First-principles data

Within r2SCAN+rVV10, the reaction CH3* + H* → CH4(g) (recombinative desorption) at two bonded surface atoms (Ga-CH3 and N-H) on otherwise clean Al0.5Ga0.5N(10-10) surface (1.27 nm² cell) (remark: one random arrangement of the alloy) is found to have a TS distance between the C and H atoms that become bonded of 1.37 angstrom, a TS bond length of the Ga–C bond that is cleaved of 2.19 angstrom, a TS bond length of the N–H bond that is cleaved of 1.47 angstrom and a lower bound on the imaginary mode frequency at the first-order saddle point of 1505 1/cm.
The reaction CH3* + H* → CH4(g) (recombinative desorption) at the two atoms of the upper terrace's last dimer (Si-CH3 and Si-H) on H-covered Si(001)-(2×1) with rebonded SB step edges, apart from the reacting sites (4.73 nm² cell) was studied in r2SCAN+rVV10 (remark: a bare dimer is flat rather than buckled in some state), where its TS distance between the C and H atoms that become bonded equals 1.37 angstrom, its TS bond length of the Si–C bond that is cleaved equals 2.14 angstrom, its TS bond length of the Si–H bond that is cleaved equals 2.01 angstrom and its lower bound on the imaginary mode frequency at the first-order saddle point equals 1193 1/cm.